First-principles data

Formula, Case, Functional, Remark, Harmonic vibrational frequency (intensity-weighted average) [cm-1]
hydroxylated (101) face of α-cristobalite SiO2 with 4.9 OH nm⁻² present as single silanols, "band of the bend of OH bonded to Si (mixed with the Si-O stretch of OH bonded to Si; motion of the slab's own bonds; 2 modes per cell) at the reacting site before the step O-H* + Mo(NMe2)4 → O-Mo(NMe2)3* + HNMe2, lateral cell size 1.6 nm²", r2SCAN+rVV10, such values missed their lab check in r2SCAN+rVV10, 984